| Crystal | Space group | Case | Functional | Remark | Result |
|---|---|---|---|---|---|
| strontium zirconate | Cm, No. 8 | - | PBE | doubtful | directional harmonic mean hole mass ⟨1/m_h*⟩⁻¹ 7.788 m_e |
| Pb2STe | C2/m, No. 12 | - | r2SCAN | doubtful | directional harmonic mean hole mass ⟨1/m_h*⟩⁻¹ 0.129 m_e |
| LaBi2FeO6 | R3 | at 15 GPa | LAK | - | directional harmonic mean hole mass ⟨1/m_h*⟩⁻¹ 2.069 m_e; highest spin magnetic moment among all atomic sites 4.096 μB |
| Al2Si2O7 | Fd-3m, No. 227 | at a pressure of 6 GPa | r2SCAN | - | directional harmonic mean hole mass ⟨1/m_h*⟩⁻¹ 1.415 m_e |
| m-hafnium oxide | - | - | WC | doubtful | directional harmonic mean hole mass ⟨1/m_h*⟩⁻¹ 2.690 m_e |
| MgCdSiGeO6 | R3, No. 146 | - | PBEsol | - | directional harmonic mean hole mass ⟨1/m_h*⟩⁻¹ 2.038 m_e |
| HfGe2TiO8 | Pmm2, No. 25 | - | PBE+D3(BJ) | doubtful | directional harmonic mean hole mass ⟨1/m_h*⟩⁻¹ 3.836 m_e |
| H2Sb2ZrO6 | P-3m1, No. 164 | - | PBE | - | directional harmonic mean hole mass ⟨1/m_h*⟩⁻¹ 2.199 m_e |
| LiAlSbNbO6 | Pm, No. 6 | - | vdW-DF-cx | doubtful | directional harmonic mean hole mass ⟨1/m_h*⟩⁻¹ 2.675 m_e |
| proustite (silver thioarsenite) | - | - | TPSS | - | directional harmonic mean hole mass ⟨1/m_h*⟩⁻¹ 0.557 m_e |
| In3GaAlP5 | R3m, No. 160 | - | r2SCAN | - | directional harmonic mean hole mass ⟨1/m_h*⟩⁻¹ 0.231 m_e |
| cadmium diphosphide | I4122, No. 98 | [110]–[001] shear strain: +3% | WC | - | directional harmonic mean hole mass ⟨1/m_h*⟩⁻¹ 0.546 m_e |